formula  case  method  remark  ε(+1/0) − E_VBM, 4H-SiC [eV]
N-decorated V_O near the interface of SiO2 on the polar faces of 4H-polytype SiC  0.9 Å into a-SiO2 from interface 1 (a-SiO2 on Si-face (0001) 4H-SiC)  HISS  one site in one model; its rebonding leaves an atom further out short of a bond; the same calculation in HSE06 missed its lab check  0.15